DFT results

At the r²SCAN+rVV10 with HSE06 band edges level, a P4/mmm Sr$_{2}$Nb$_{5}$O$_{9}$(001)/Pbcn Rh$_{2}$S$_{3}$(100) Schottky contact (remark: this method failed a lab check: a barrier's change between two metals on one substrate) shows an n-SBH of 0.30 eV and a p-SBH of 0.85 eV.

At the r²SCAN+rVV10 with HSE06 band edges level, a P6$_{3}$/mmc Pr(0001)/P6$_{3}$/mmc AgAlO$_{2}$(11$\bar{2}$0) Schottky contact (remark: this method failed a lab check: a barrier's change between two metals on one substrate; 4f levels left out) shows an n-SBH of 0.51 eV and a p-SBH of 2.37 eV.

According to r²SCAN+rVV10 with HSE06 band edges, a Fm$\bar{3}$m PtIn$_{2}$(111)/P$\bar{6}$m2 InSe(0001) Schottky contact (remark: this method failed a lab check: a barrier's change between two metals on one substrate) has an n-SBH of -0.26 eV and a p-SBH of 1.36 eV.

According to r²SCAN with HSE06 band edges, the Ga$_{2}$AsP(001)–FeB$_{4}$ interface (remark: this method failed its lab check) has an n-SBH of 1.06 eV and a p-SBH of 0.75 eV.

According to r²SCAN with HSE06 band edges, Y3Ge5 on InAs(001) (remark: this method failed a lab check: a barrier's change between two contacts on one III–V crystal; this method failed a lab check: a barrier's change between two nitrides or other such compounds on Si or Ge) has an n-SBH of -0.67 eV and a p-SBH of 0.92 eV.

According to r²SCAN+rVV10 with HSE06 band edges, a P$\bar{6}$2m TaN(10$\bar{1}$1)/I4mm BaSrTi$_{2}$O$_{6}$(100) [perovskite (110)] Schottky contact (remark: this method failed a lab check: a barrier's change between two metals on one substrate) has an n-SBH of 0.03 eV and a p-SBH of 3.28 eV.

According to r²SCAN with HSE06 band edges, the InGaAs$_{2}$(001)–Co$_{2}$Si interface (remark: this method failed a lab check: a barrier's change between two contacts on one III–V crystal; this method failed a lab check: a barrier's change between two nitrides or other such compounds on Si or Ge) has an n-SBH of 0.01 eV and a p-SBH of 0.51 eV.

At the r²SCAN with HSE06 band edges level, the Si(110)–AuSn interface (remark: this method failed its lab check) shows an n-SBH of 0.86 eV and a p-SBH of 0.26 eV.

At the r²SCAN+rVV10 with HSE06 band edges level, a P6$_{3}$/mmc Ru$_{2}$B$_{3}$(10$\bar{1}$0)/I4$_{1}$/amd HfSiO$_{4}$(100) Schottky contact (remark: this method failed a lab check: a barrier's change between two metals on one substrate) shows an n-SBH of 2.62 eV and a p-SBH of 4.67 eV.

According to r²SCAN with HSE06 band edges, the GaAs(110)–ZrSi$_{2}$ interface (remark: this method failed a lab check: a barrier's change between two contacts on one III–V crystal; this method failed a lab check: a barrier's change between two nitrides or other such compounds on Si or Ge) has an n-SBH of 0.65 eV and a p-SBH of 0.58 eV.

According to r²SCAN+rVV10 with HSE06 band edges, P4/mmm NbIr(110) on F-43m GaSb(100) (remark: this method failed a lab check: a barrier's change between two metals on one substrate) has an n-SBH of 0.60 eV and a p-SBH of 0.01 eV.

According to r²SCAN with HSE06 band edges, RuB2 on GaN(0001) (remark: this method failed its lab check) has an n-SBH of 1.41 eV and a p-SBH of 1.74 eV.

At the r²SCAN with HSE06 band edges level, PdCu on Ge(001) (remark: this method failed its lab check) shows an n-SBH of 0.60 eV and a p-SBH of 0.05 eV.

According to r²SCAN+rVV10 with HSE06 band edges, a film of Tl(0001) on LiNbO$_{3}$(11$\bar{2}$0) has an n-SBH of 0.63 eV.

At the r²SCAN with HSE06 band edges level, the Si(111)–VSi$_{2}$ interface, with Ge segregation (remark: this method failed its lab check) shows an n-SBH of 0.53 eV and a p-SBH of 0.59 eV.

At the r²SCAN+rVV10 with HSE06 band edges level, an Im$\bar{3}$m K(110)/F$\bar{4}$3m HfPdSn(110) Schottky contact (remark: this method failed a lab check: a barrier's change between two metals on one substrate) shows an n-SBH of 0.30 eV and a p-SBH of 0.28 eV.

According to r²SCAN+rVV10 with HSE06 band edges, an I4/m Nb$_{5}$Te$_{4}$(100)/Ia$\bar{3}$ Lu$_{2}$O$_{3}$(110) Schottky contact (remark: this method failed a lab check: a barrier's change between two metals on one substrate) has an n-SBH of 2.26 eV and a p-SBH of 3.45 eV.

At the r²SCAN with HSE06 band edges level, PdGa on GaN(10-10) (remark: this method failed its lab check) shows an n-SBH of 1.32 eV and a p-SBH of 1.83 eV.

At the r²SCAN with HSE06 band edges level, CuS2 on diamond(001) (remark: this method failed its lab check) shows an n-SBH of 4.07 eV and a p-SBH of 1.23 eV.

According to r²SCAN+rVV10 with HSE06 band edges, a P6/mmm TaB$_{2}$(10$\bar{1}$1)/Pnma Ca$_{2}$Si(001) Schottky contact (remark: this method failed a lab check: a barrier's change between two metals on one substrate) has an n-SBH of 0.43 eV and a p-SBH of 0.24 eV.

According to r²SCAN+rVV10 with HSE06 band edges, a P6$_{3}$/mmc Ti$_{2}$AlC(0001)/Pnma LaFeO$_{3}$(110) Schottky contact (remark: this method failed a lab check: a barrier's change between two metals on one substrate) has an n-SBH of 1.24 eV and a p-SBH of 2.41 eV.

According to r²SCAN+rVV10 with HSE06 band edges, Pnma PtGe(101) on I-42m Cu2CdSnTe4(101) (remark: this method failed a lab check: a barrier's change between two metals on one substrate) has an n-SBH of 0.31 eV and a p-SBH of 0.20 eV.

According to r²SCAN+rVV10 with HSE06 band edges, a P4$_{1}$32 Nb$_{3}$Al$_{2}$C(110)/P$\bar{4}$m2 AlInP$_{2}$(100) [zincblende (110)] Schottky contact (remark: this method failed a lab check: a barrier's change between two metals on one substrate) has an n-SBH of 0.91 eV and a p-SBH of 1.28 eV.

According to r²SCAN with HSE06 band edges, the β-Ga$_{2}$O$_{3}$(001)–TiZn$_{2}$ interface (remark: this method failed its lab check) has an n-SBH of 0.04 eV and a p-SBH of 4.14 eV.

According to r²SCAN+rVV10 with HSE06 band edges, a Pmmn CuTe(001)/C2/c Y$_{2}$SiO$_{5}$(11$\bar{1}$) Schottky contact (remark: this method failed a lab check: a barrier's change between two metals on one substrate) has an n-SBH of 4.15 eV and a p-SBH of 2.41 eV.

According to r²SCAN+rVV10 with HSE06 band edges, a P$\bar{6}$m2 WC(10$\bar{1}$0)/Fm$\bar{3}$m LaP(100) Schottky contact (remark: this method failed a lab check: a barrier's change between two metals on one substrate) has an n-SBH of -0.45 eV and a p-SBH of 0.52 eV.

According to r²SCAN with HSE06 band edges, the Si(111)–TiRe interface (remark: this method failed its lab check) has an n-SBH of 0.26 eV and a p-SBH of 0.86 eV.

According to r²SCAN with HSE06 band edges, the 3C-SiC(110)–TiSi interface (remark: this method failed its lab check) has an n-SBH of 0.39 eV and a p-SBH of 1.84 eV.

At the r²SCAN with HSE06 band edges level, the 6H-SiC(0001)–NbB$_{2}$ interface (remark: this method failed its lab check) shows an n-SBH of 0.05 eV and a p-SBH of 2.86 eV.

According to r²SCAN+rVV10 with HSE06 band edges, a film of Sb(0001) on ThO$_{2}$(110) has an n-SBH of 4.78 eV.

According to r²SCAN+rVV10 with HSE06 band edges, a Pm$\bar{3}$m NiAl(110)/Pbcm CaNb$_{2}$O$_{4}$(100) Schottky contact (remark: this method failed a lab check: a barrier's change between two metals on one substrate) has an n-SBH of 1.74 eV and a p-SBH of 0.35 eV.

According to r²SCAN+rVV10 with HSE06 band edges, a P6/mmm YGa$_{2}$(0001)/Fm$\bar{3}$m Rb$_{2}$Se(111) Schottky contact (remark: this method failed a lab check: a barrier's change between two metals on one substrate) has an n-SBH of 0.09 eV and a p-SBH of 2.54 eV.